rev-vdW-DF2 predicts that loss of one H atom from adsorbed AlH<sub>2</sub>F to the surface, forming AlHF* and H*, on Al-terminated NiAl(100) has a breaking Al-H bond distance at the TS of 3.10 angstrom, an absolute value of the transition-state imaginary frequency, frozen slab of 405 cm-1, a Q<sub>ads</sub>^TS (Bader, net) of -1.39 e and a ZPE correction to E<sub>a</sub>,fwd of -0.07 eV.
r2SCAN-D4//ωB97X-D3(BJ) predicts that the gas-phase protolysis Hf(CH3O)(NH2)3 + NH3 → Hf(NH2)4 + CH3OH (remark: the same calculation in ωB97M-V missed its lab check on activation energies; the saddle lies below the separated products) has an activation enthalpy at 298 K relative to the separated reactants on the singlet surface of 28.1 kJ mol⁻¹.
r2SCAN predicts that interstitial Ir in α-Al2O3 in R-3c (charge +3, atom: Ir with 6 O at 1.98 to 2.08 Å and 2 Al at 2.26 to 2.56 Å, part of the defect) (remark: metastable, as the same atoms form a lower defect) has a ground-state q<sub>Bader</sub>(Ir) of 1.14 e.
HSE06 predicts that an Ir<sub>In</sub> center in ordered In<sub>0.5</sub>Al<sub>0.5</sub>P in P-4m2, #115 has a d<sub>min</sub>(Ir–P), q = -1 of 2.30 angstrom, an iridium displacement from the lattice site in the -1 charge state of 0.02 angstrom, a d<sub>min</sub>(Ir–P), q = -2 of 2.33 angstrom and an iridium displacement from the lattice site in the -2 charge state of 0.03 angstrom.
PBEsol predicts that polar orthorhombic (Pca21) ZrO2 with C on 1.56% of the anion sites and compensating vacancies on 1.56% of the O sites (stress-free, Zr32CO62 cell, single domain, axis 1 the long one and 3 along the polarization as counted from fluorite) (remark: not checked against measurements) has a piezoelectric stress constant e33 of -1.13 C m⁻², a piezoelectric stress constant e31 of -1.14 C m⁻², a piezoelectric stress constant e32 of -1.48 C m⁻², a piezoelectric stress constant e15 of -0.13 C m⁻² and a piezoelectric stress constant e24 of 0.95 C m⁻².
r2SCAN+rVV10 gives Rh_2/m-WO<sub>3</sub>(001) (clean surface) (lowest flat-lying form) a d<sub>min</sub>(Rh-Rh) in the cluster of 2.54 angstrom, a shortest bond length to surface O of 2.01 angstrom, a Q<sub>Bader</sub> of the cluster of 1.06 e, a m<sub>s</sub> of the cluster (Hirshfeld, net) of 2.9 μ_B and a metal–support adhesion energy of the whole cluster, with the free cluster held in its adsorbed shape (positive if bound) of 4.53 eV.
HSE06 predicts that Al migration by the interstitial mechanism in alpha-quartz GeO2 in P3121 (path: the lowest for long-range travel along one line, charge +3) (remark: a rival form or path lies close; not checked against measurements) has a lowest principal value of the elastic dipole difference, saddle point minus orientation-averaged ground state (positive = expansive) of -4.9 eV, a middle eigenvalue of ΔP = P<sub>saddle</sub> − ⟨P<sub>ground</sub> state⟩, with ⟨ ⟩ the average over orientations (positive for lattice expansion) of 1.0 eV and a maximum eigenvalue of the elastic dipole difference P<sub>saddle</sub> − ⟨P<sub>gs</sub>⟩, with ⟨ ⟩ the average over orientations (positive = expansive) of 1.3 eV.
r2SCAN gives a Sn<sub>As</sub> center in ordered AlSb<sub>0.125</sub>As<sub>0.875</sub> in F-43m, #216 (an ordered alloy, on the 24g site with 4 Al neighbours at a mean 2.47 Å) a Q<sub>Bader</sub>(Sn), q = 0 of -1.73 e and a Q<sub>Bader</sub>(Sn), q = -1 of -2.10 e.
LDA predicts that zinc blende AlN co-doped with 4.17% Sr and 4.17% Zr on the cation sites (stress-free, one quasi-random Al44Sr2Zr2N48 cell) (remark: not checked against measurements) has an a-axis lattice constant of 4.411 angstrom.
PBEsol on HSE06 geometries predicts that an Ir<sub>Ga</sub> center in InGaZnO<sub>4</sub> in P2/m, #10 (Ga and Zn ordered in rows, charge 0, spin 1, about Cs symmetry, nucleus: O with 1 Ga at 1.86 Å, 1 Zn at 1.99 Å and 1 Ir at 2.02 Å, 2.02 Å from the atom with the most spin, mean of 2 alike) has a ¹⁷O isotropic hyperfine coupling constant of -20.5 MHz, an axial component of the ¹⁷O hyperfine tensor, (A∥ − A<sub>iso</sub>)/2 of 4.88 MHz, a ¹⁷O quadrupole coupling constant of 5.92 MHz and an integrated spin magnetization in the atom's Voronoi volume of 0.138 electrons.
rev-vdW-DF2 gives the band of the Si-O stretch of OH bonded to Si (mixed with the motion of the slab's own bonds; 5 modes per cell) at the reacting site after the step O-HfCl3* + Me2NNH2 → O-HfCl2(NHNMe2)* + HCl (earlier: HfCl4 binds at O-H and loses Cl as HCl) on low-cristobalite SiO<sub>2</sub>(101) (single-silanol coverage: 4.9 nm⁻²) (1.6 nm² cell) (remark: the product may have lower forms) an average interatomic distance in the bonds that stretch of 1.638 angstrom.
ωB97M-V//ωB97X-D3(BJ) gives the reactant complex of the gas-phase ligand exchange PtH(MeCp)(CH3)2 + AlH3 → PtH2(MeCp)(CH3) + AlH2(CH3) (singlet) (remark: not checked against measurements) a relative enthalpy at 298 K (vs. separated reactants) of -58.2 kJ mol⁻¹.
PBEsol predicts that adsorbed atomic I on the (0001) surface of Ru in P63/mmc (unreconstructed, with the A step (close-packed, with a square microfacet), on the vicinal (01-19) surface with terraces 10.5 Å wide on average, between A and B steps in turn, one I per 8.1 Å of step, with I at the step, bonded to 2 Ru of the step's edge, 2 Ru of the step's foot and 1 Ru of the terrace) (remark: not checked against measurements) has an energy relative to the most stable terrace site of -0.20 eV.
r2SCAN on HSE06 geometries gives a N<sub>O</sub> center in zircon (ZrSiO<sub>4</sub>) (charge +3, spin 1, about C1 symmetry, nucleus: Si with 4 O at 1.58 to 1.77 Å, 2.41 Å from the atom with the most spin) (remark: this charge is never the stable one; a lower, rearranged state exists) an integrated spin magnetization in the atom's Voronoi volume of 0.019 electrons.
transition-state theory with Eckart tunneling on PBE0-D3(BJ)//ωB97X-D3(BJ) gives the gas-phase oxidative addition Ru(dmbd)(CO)2 + HF → RuH(dmbd)F(CO)2 (dmbd: 2,3-dimethylbutadiene) (remark: the same calculation in ωB97M-V missed its lab check on rates; part of the path wasn't followed, so the barrier may be higher; may be far slower at low pressure) a log₁₀[k<sub>∞</sub>(100 °C)/(cm³ molec⁻¹ s⁻¹)] of -24.8, a log₁₀[k<sub>∞</sub>(200 °C)/(cm³ molec⁻¹ s⁻¹)] of -22.4, a log₁₀[k<sub>∞</sub>(300 °C)/(cm³ molec⁻¹ s⁻¹)] of -20.8 and a log₁₀[k<sub>∞</sub>(400 °C)/(cm³ molec⁻¹ s⁻¹)] of -19.6.
PBEsol on HSE06 geometries gives the (Si<sub>Al</sub>–Y<sub>Al</sub>) defect complex in 2H-AlN (charge 0, spin 1/2, about C1 symmetry, nucleus: Y with 5 N at 2.15 to 2.92 Å, part of the defect, 2.96 Å from the atom with the most spin) an integrated spin magnetization in the atom's Voronoi volume of 0.154 electrons.
r2SCAN+rVV10//rev-vdW-DF2 gives the reaction SiF* + H* → HF* + Si* on Si-terminated ZrSi2(021) (axes c < a < b) (remark: not checked against measurements) an energy change of the surface reaction, each species adsorbed on its own of 1.78 eV.
ωB97X-D3(BJ) predicts that the gas-phase ligand-exchange reaction InH<sub>2</sub>Cl + AlH<sub>3</sub> → InH<sub>3</sub> + AlH<sub>2</sub>Cl has a 298 K reaction entropy at 1 bar of -1.1 J/(mol K) and a ΔZPE_rxn of -0.3 kJ mol⁻¹.
LAK on r2SCAN geometries predicts that an O atom (bonded to 1 Ga and 3 Zn; 3.86 Å from the defect) at an O vacancy holding two H (charge +2; as one H on metal and a hydroxyl; the missing O was bonded to 2 Ga and 1 Zn; nearest metals Ga at 1.8 Å, Zn at 2.2 Å, Ga at 2.9 Å, Zn at 3.1 Å and Ga at 3.2 Å) in amorphous gallium zinc oxide with an atomic Ga:Zn ratio of 1:1 (remark: such values missed their lab check; a learned potential made the glass) has a ¹⁷O quadrupolar coupling constant C_Q of -2.51 MHz.
ωB97M-V//ωB97X-D3(BJ) gives gaseous MnCp(CO)(NCMe)⁺ (sextet, cation of: (acetonitrile)(carbonyl)(cyclopentadienyl)manganese) (remark: a ground state's spin is unsure) an electronic spin-state splitting E<sub>quartet</sub> − E<sub>sextet</sub> of 0.25 eV.
PBEsol predicts that Pca21 Al:ZrO<sub>2</sub> (12.5% Al on the cation sublattice, 3.12% compensating V_O on the O sublattice, dopants filling adjacent (001) cation planes in sequence) (stress-free, Zr28Al4O62 cell, single domain, axis 1 the long one and 3 along the polarization as counted from fluorite) (remark: not checked against measurements) has a C11 of 272 GPa, a C22 of 354 GPa, a C33 of 355 GPa, a C23 of 121 GPa, a C13 of 80 GPa and a C12 of 113 GPa.
PBE0-D3(BJ)//ωB97X-D3(BJ) (ωB97X-V for some structures) predicts that the gas-phase protolysis Ru(acac)2(CO)2 + HCl → Ru(acac)Cl(CO)2 + Hacac (Hacac: acetylacetone (enol), acac: acetylacetonate) (remark: the same calculation in ωB97M-V missed its lab check on activation energies) has an activation enthalpy at 298 K relative to the separated reactants on the singlet surface of 65.1 kJ mol⁻¹.
CCSD(T)//ωB97X-D3(BJ) gives gas-phase dissociative attachment (e + HfCl<sub>3</sub>(NCO) → NCO⁻ + HfCl<sub>3</sub>) (remark: not checked against measurements) a 0 K thermochemical threshold energy of 1.87 eV.
RPBE ΔSCF on r2SCAN+rVV10 geometries gives a Co atom (in C6H5CoO; bonded to 6 C, and to 2 Pt of the surface) of the adsorbed product of the step CoCp(CO)2 → Co(C5H5)(CO)* + CO* on bare Pt(111) slab (coverage 0.94 per nm²) (remark: its lab check passed, but had no case like this; not fully relaxed in its magnetic state; its calibration, in a metal, may not carry over; the product may have lower forms; less sure for a transition metal in a compound) an E<sub>B</sub>(Co 2p3/2) (E<sub>F</sub> = 0, calibrated to one experimental line) of 778.62 eV.
r2SCAN molecular dynamics gives the recoil ejection of NH from the surface of initially bare β-Si3N4(10-10), then modified (added HF: 0.8 per nm²) (kick along the outward normal to the group NH as a whole, which has 2 N-Si bonds to the surface and whose N lies 2.06 Å below the highest atom, 1.32 nm² cell at 0 K, one trajectory after a recoil of 9.198 eV) an E<sub>k</sub> of NH normal to the surface (t = 91.62 fs) of 0.45 eV.
r2SCAN+rVV10 predicts that vacancy-compensated In-doped Pca2₁ HfO<sub>2</sub>, In on 6.25% of cation sites and vacancies on 1.56% of O sites (clamped to the polar phase's (001) plane at +2% biaxial strain, in its own lowest orientation, one quasi-random Hf30In2O63 cell) (remark: not checked against measurements) has a total energy difference with respect to the Pca2_1 ferroelectric film of -14.9 meV per formula unit.
LDA predicts that AlN, layered hexagonal, buckling suppressed by constraint, cation-site dopants Ga (12.5%) and Lu (12.5%) (stress-free, one quasi-random Al36Ga6Lu6N48 cell) (remark: not checked against measurements) has an a-axis lattice constant of 3.357 angstrom and a cell length c of 4.247 angstrom.
r2SCAN on HSE06 geometries predicts that a Pt<sub>Ge</sub> center in diamond-cubic Ge in Fd-3m, #227 (at the measured lattice, charge -1, spin 1/2, about Cs symmetry, nucleus: Ge with 4 Ge at 2.44 to 2.46 Å, 3.87 Å from the atom with the most spin, mean of 2 alike) (remark: sensitive to the k-mesh; rough, as it's sensitive to the k-mesh; the isotropic part lacks core polarization) has an isotropic hyperfine coupling A<sub>iso</sub> of the ⁷³Ge nucleus of -14.2 MHz and an anisotropic ⁷³Ge hyperfine coupling constant b (A∥ = a + 2b) of -1.17 MHz.
r2SCAN ΔSCF on r2SCAN+rVV10 geometries predicts that a C atom (bonded to H, 2 C and Co, and to Mo of the surface; one of 2 alike) of intact adsorbed CoCp2 on bare Mo(110) (coverage 0.89 per nm²) (remark: its lab check passed, but had no case like this; partly dissociated, with a bond stretched by over 18%) has an E<sub>B</sub>(C 1s) (E<sub>F</sub> = 0, calibrated to one experimental line) of 284.26 eV.
TASK on r2SCAN geometries gives F-43m BAs containing 5.7×10²⁰ cm⁻³ of Te_As defects (1.56% of As sites) (periodic array of neutral dopants, at the undoped r2SCAN lattice, no spin-orbit coupling) (remark: the same calculation in HSE06 missed its lab check) a rigid-band conductivity effective mass of the pure host at the same free-electron density of 0.312 m_e and an unscreened plasma energy of the undoped host in the rigid-band approximation at the same electron concentration of 1.59 eV.
optB88-vdW on rev-vdW-DF2 geometries gives an ordered monolayer of the alkyne C10H18 (R-C≡CH → RCC* + ½ H2, R = octyl) on adsorbate-free Ir(111) surface (3.93 molecules per nm², 1 per cell) (remark: not checked against measurements; a thicker slab probably binds a little more strongly) an energy change per molecule on reaction of the gas with the uncoated surface (negative if energy is released) of -2.36 eV.
HSE06 gives a Sc<sub>Mg</sub> center in ordered Mg<sub>0.25</sub>Zn<sub>0.75</sub>Se in P-43m, #215 (an ordered alloy) (remark: a further charge may be stable; this method missed its lab check) a highest stable charge q of 1 e and a minimum stable charge q<sub>min</sub> of 0.00 e.